Task: estimate the r²SCAN result for a neutral missing Mg atom (v_Mg) (site 2 of 2) in monoclinic Mg2Sc3GaO8 in Cm (cell size N_atoms = 28).
Answer: total spin moment per cell 2 μB and max. atomic spin moment ms 0.631 μB

Task: estimate the PBEsol result for rhombohedral Mg2LaZn2Sn2 in R-3m.
Answer: near-Fermi-level density of states (DOS, window half-width ≈ 0.2 eV) 0.285 states/eV per atom

Task: estimate the BEEF-vdW result for orthorhombic ScAl2Te4 in Imma (remark: doubtful: it includes the strain energy of another functional's geometry).
Answer: E_form -0.58 eV/atom

Task: estimate the r²SCAN result for TaMo3Ru10Co2 in I4/mmm.
Answer: near-Fermi-level density of states (DOS, window half-width ≈ 0.4 eV) 0.957 states/eV per atom and alloy formation enthalpy from the P4/mmm parent compounds Ta2Ru5Co and Mo2Ru5Co -4.711 meV/atom

Task: estimate the HSE06 result for Li replacing Zn (Li_Zn) in tetragonal YHfZn2 in P4/mmm (substitution level 1/16).
Answer: ΔE_sub 0.97 eV

Task: estimate the r²SCAN result for monoclinic Fe3CoPd2Ni6 in Pm.
Answer: near-Fermi-level density of states (DOS, window half-width ≈ 0.4 eV) 0.566 states/eV per atom, spin polarisation near the Fermi level -50.11 % and max. atomic spin moment ms 3.284 μB

Q: What does SCAN give for I replacing Te (I_Te) (site 2 of 7) in monoclinic Ge2Sb4SeTe7 in Pm (substitution level 1/14) (remark: doubtful: it includes the strain energy of another functional's geometry)?
A: The ΔE_sub is 0.20 eV.

Q: What does LDA give for Rh substituting for Co in CaCo2SiP in I4mm (1 in 10)?
A: The near-Fermi-level density of states (DOS, window half-width ≈ 0.4 eV) is 0.628 states/eV per atom.

Task: estimate the MACE-MPA-0 (machine-learned potential) result for Mn2Ni12AlCd in I4/mmm.
Answer: polycrystalline shear wave velocity 3.107 km s⁻¹ and elastic Debye temperature θD 453.7 K

Q: What does r²SCAN give for orthorhombic ZnIn2Se2S2 in Cmm2?
A: The harmonic mean of the directional hole effective masses is 0.396 m_e, the Voigt–Reuss–Hill shear modulus is 22.71 GPa, the polycrystalline Young's modulus (Hill) is 58.04 GPa, the frequency of the highest optical mode at Γ in the computed cell is 317.7 1/cm, the alloy formation enthalpy from the P-42m parent compounds ZnIn2Se4 and ZnIn2S4 is 2.900 meV/atom and the Hill-averaged Poisson ratio is 0.278.

Task: estimate the WC result for ZrPt4Hg2Au2 in Imm2 (remark: doubtful: it includes the strain energy of another functional's geometry).
Answer: alloy formation enthalpy from the I4/mmm parent compounds ZrPt4Au4 and ZrPt4Hg4 -11.35 meV/atom

Q: What does PET-OMAD-S (machine-learned potential) give for Bi replacing As (Bi_As) (next to 1 Al and 3 Ga) in tetragonal Ga5Al3As8 in P-4m2 (substitution level 1/32)?
A: The ΔE_sub is 1.19 eV.